Calculated properties

We ran harmonic transition-state theory on RPBE//rev-vdW-DF2 on the splitting of surface-bound SiH₂I₂ into adsorbed SiH₂I and one iodine adatom on the silicon-terminated (112) face of tetragonal WSi₂ precovered with 12.9 oxygen atoms per square nanometer (in-plane cell area 1.24 nm²) (remark: the surface itself rearranges; it may split as it lands; may include a further rebuilding of the surface; only an estimate, as no saddle converged; the reactant is unbound in this method, so this means little) and found that its log10 of the forward rate coefficient in s⁻¹ at 200 °C is -5.7, its log10 of the forward rate coefficient in s⁻¹ at 300 °C is -2.4 and its log10 of the forward rate coefficient in s⁻¹ at 400 °C is -0.1. When the reaction RhCl(PF₃)₂* + B* → Rh(PF₃)₂* + BCl* on the Rh(100) surface is calculated with harmonic transition-state theory on rev-vdW-DF2 (remark: this method missed its lab check on barriers; a bond is so stretched that an adsorbate may be little more than its pieces; the barrier may be far too high, as the path may not begin at the reactant's lowest pose), the log10 of the forward rate constant in s⁻¹ at 200 °C, per site at unit coverages is 2.9, the log10 of the forward rate constant in s⁻¹ at 300 °C, per site at unit coverages is 4.6 and the log10 of the forward rate constant in s⁻¹ at 400 °C, per site at unit coverages is 5.8. We ran harmonic transition-state theory on optB88-vdW//rev-vdW-DF2 on bond scission in SiH₂F* yielding SiH₂* + F* on Si-terminated HfSi(210) (axes chosen so that b < c < a) (remark: the same calculation in rev-vdW-DF2 missed its lab check on barriers) and found that its log10 of the forward rate coefficient in s⁻¹ at 200 °C is 11.0, its log10 of the forward rate coefficient in s⁻¹ at 300 °C is 11.3, its log10 of the forward rate coefficient in s⁻¹ at 400 °C is 11.6 and its log10 kb (s⁻¹ per site, unit coverages) at 300 °C is 6.6. When the reaction dmap* → CH3CHCH2N(CH3)CH3* + O* on Al-terminated Ni2Al3(10-11) (dmap: 1-dimethylamino-2-propoxide) is calculated with harmonic transition-state theory on rev-vdW-DF2 (remark: this method missed its lab check on barriers), the log10 of the forward rate coefficient in s⁻¹ at 200 °C is 1.2, the log10 of the forward rate coefficient in s⁻¹ at 300 °C is 3.4, the log10 of the forward rate coefficient in s⁻¹ at 400 °C is 4.9 and the log10 kb (s⁻¹ per site, unit coverages) at 300 °C is -11.1. When the reaction CH3CH2CH2* → CH3CH2CH* + H* on Si/Ti-terminated Ti5Si3(0001) is calculated with harmonic transition-state theory on optB88-vdW//rev-vdW-DF2 (remark: the same calculation in rev-vdW-DF2 missed its lab check on barriers; the program warned about an electronic state; the barrier may be too low, as DFT didn't follow the whole path), the log10 of the forward rate coefficient in s⁻¹ at 200 °C is 4.3, the log10 of the forward rate coefficient in s⁻¹ at 300 °C is 5.9, the log10 of the forward rate coefficient in s⁻¹ at 400 °C is 7.1 and the log10 kb (s⁻¹ per site, unit coverages) at 300 °C is -1.6. When bond cleavage in N₂O* to yield NO* and N* on Ir(111) with an acetylacetonate adlayer of 3.1 ligands nm⁻² (1.61 nm² cell, acac: acetylacetonate) is calculated with harmonic transition-state theory on r2SCAN+rVV10//rev-vdW-DF2 (remark: the same calculation in rev-vdW-DF2 missed its lab check on clean surfaces' barriers; an adsorbed state may be short-lived; the layer has a lower arrangement that the search missed; the barrier may be far too high, as the path may not begin at the reactant's lowest pose; the search may have missed a lower arrangement of the layer), the log10 of the forward rate coefficient in s⁻¹ at 200 °C is 2.4, the log10 of the forward rate coefficient in s⁻¹ at 300 °C is 4.3 and the log10 of the forward rate coefficient in s⁻¹ at 400 °C is 5.6. When the reaction AlCpI2* → AlCpI* + I* on Al-terminated D023-ZrAl3(110) is calculated with harmonic transition-state theory on rev-vdW-DF2 (remark: this method missed its lab check on barriers), the log10 of the forward rate coefficient in s⁻¹ at 200 °C is 11.7, the log10 of the forward rate coefficient in s⁻¹ at 300 °C is 11.8, the log10 of the forward rate coefficient in s⁻¹ at 400 °C is 11.9, the log10 kb (s⁻¹ per site, unit coverages) at 300 °C is 8.9 and the log10 of the reaction probability per gas-surface collision at 300 °C is 0.0. When the elementary step CHCCHCC* → CHCC* + CHC* over the Al/Ir termination of IrAl(110) after deposition of 15.6 Al atoms per nm² (in-plane cell area 1.02 nm²) is calculated with harmonic transition-state theory on optB88-vdW//rev-vdW-DF2 (remark: the same calculation in rev-vdW-DF2 missed its lab check on clean surfaces' barriers; the surface itself rearranges; the barrier may be too high, as the path starts above the reactants' lowest state), the log10 of the forward rate coefficient in s⁻¹ at 200 °C is -3.5, the log10 of the forward rate coefficient in s⁻¹ at 300 °C is -0.5 and the log10 of the forward rate coefficient in s⁻¹ at 400 °C is 1.6.